DFT results

At the r2SCAN+SOC level, a neutral missing Au atom (site 3 of 3) in monoclinic AgAu3Sr2 in #8 (24-atom supercell, elemental reference states) (remark: doubtful: it includes the strain energy of another functional's geometry) shows a formation energy of 1.37 eV.
At the HSE06 level, trigonal Al2MoTi3 (10-10) in #164 (d_slab = 15.4 Å) shows a density of states within about 0.2 eV of the Fermi energy of 0.383 states/eV per atom.
According to PBEsol+D3(BJ), S substituting for O (site 2 of 6) in Ca4LaB3O10 in Cm (1 in 20) (remark: doubtful: it includes the strain energy of another functional's geometry) has a substitution energy E_sub of 3.86 eV.
At the PBEsol level, tetragonal Cu2Nb in #139 shows a compression modulus of 175 GPa.
According to r²SCAN, a neutral missing Al atom (13-fold site) in cubic Al16Ru7Ti6 in #225 (29-atom host supercell) has a mean outward relaxation of the nearest neighbours around the defect of -0.149 Å and a greatest distance moved by any host atom of 0.793 Å.
At the HSE06 level, I substituting for S in TiS in P-6m2 (1 in 27) shows a substitution energy E_sub of 4.15 eV.
At the HSEsol level, the (11-20) surface of UBi2O6 in P-3m1 (3.9 Å film) shows a theoretical E_g of 3.84 eV.
At the PBEsol level, orthorhombic CaH4Pt (001) in #71 (d_slab = 10.2 Å) shows an ionization energy of 6.07 eV.